Within MS-PBEl, BaCaPt2N2 (P-4m2) is found to have a formation energy of -0.58 eV per atom.
Within r²SCAN+D3(BJ), Cs4H4TeS3 (Cm) is found to have a formation energy of -0.78 eV per atom.
InGa6N5As2 (R3m) was studied in HSE06 hybrid DFT (remark: doubtful: it includes the strain energy of another functional's geometry), where its formation energy equals -0.23 eV per atom.
Within r2SCAN meta-GGA, LiAg3Ge2O6 (P21) is found to have a formation energy of -1.24 eV per atom.
Within r²SCAN+D3(BJ)-ATM, In2Mg (I4/mcm) is found to have a formation energy of -0.03 eV per atom.
Within PET-MAD-S 1.6 (machine-learned potential), Rb2HfBr4I2 (C2/m) is found to have a formation energy of -1.85 eV per atom.
Ga4N2AsSb (P3m1) was studied in HSE06 hybrid DFT, where its formation energy equals -0.09 eV per atom.
Li2BaCaSb2 (P-3m1) was studied in optB88-vdW, where its formation energy equals -1.08 eV per atom.
Within GGA-PBEsol, La3YIn4O12 (Pm) is found to have a formation energy of -2.57 eV per atom.
Rb2Cd2H4ClF (I4/mmm) was studied in SG4, where its formation energy equals -0.58 eV per atom.
Within BEEF-vdW, MgHg3Ir2Cu6 (R3m) is found to have a formation energy of 0.13 eV per atom.
K2GeSeTe (P2_1/m) was studied in BLYP (remark: doubtful: it includes the strain energy of another functional's geometry), where its formation energy equals -0.83 eV per atom.
Cu2TlGaSe4 (I-4) was studied in PET-OMAD-S (machine-learned potential), where its formation energy equals -0.32 eV per atom.
Cs3Rb2LiSb2 (R-3m) was studied in DFT-LDA (remark: doubtful: it includes the strain energy of another functional's geometry), where its formation energy equals -0.49 eV per atom.
Within HSE06 hybrid DFT, PdCoIn2 (Fm-3m) is found to have a formation energy of -0.42 eV per atom.
Within GGA-PBEsol, Sn7S2Se2Te3 (R-3m) is found to have a formation energy of -0.38 eV per atom.
C15b HfNi5 was studied in DFT-LDA, where its formation energy equals -0.38 eV per atom.
Ba4MgSe5 (R-3m) was studied in GGA-PBEsol, where its formation energy equals -1.85 eV per atom.
Within HSE06 hybrid DFT, In3GaNAs3 (Cm) is found to have a formation energy of -0.08 eV per atom.
Within PET-MAD-S 1.6 (machine-learned potential), Zn4Se3Te (Cm) is found to have a formation energy of -0.78 eV per atom.
Within r2SCAN meta-GGA, Mg3Hf2TiIr3Al3 (Imm2) is found to have a formation energy of -0.71 eV per atom.
TaRh2Zn (I4/mmm) was studied in r2SCAN meta-GGA, where its formation energy equals -0.65 eV per atom.
Within PET-MAD-S 1.6 (machine-learned potential), Rh2CdGa3 (Fmmm) is found to have a formation energy of -0.46 eV per atom.
GeSi3O8 (Pmmm) was studied in r²SCAN+rVV10, where its formation energy equals -2.67 eV per atom.
PbAl2HfSe6 (R-3) was studied in r2SCAN meta-GGA, where its formation energy equals -1.03 eV per atom.
BAl3P3Sb (Pmm2) was studied in PET-MAD-S 1.6 (machine-learned potential), where its formation energy equals -0.27 eV per atom.
YIrH6 (R-3m) was studied in revTPSS, where its formation energy equals -0.38 eV per atom.
Within GGA-PBEsol, Cd2OTe (I-42d) is found to have a formation energy of -0.63 eV per atom.
NiRu3 (C2/m) was studied in MACE-MPA-0 (machine-learned potential), where its formation energy equals 0.14 eV per atom.
Cd2Sn2P3Sb (C2) was studied in MS2 (remark: doubtful: it includes the strain energy of another functional's geometry), where its formation energy equals -0.05 eV per atom.
Within r2SCAN meta-GGA, MgBiS2I (C2/m) is found to have a formation energy of -0.99 eV per atom.
Sn4Se5S3 (Cm) was studied in MACE-MPA-0 (machine-learned potential), where its formation energy equals -0.37 eV per atom.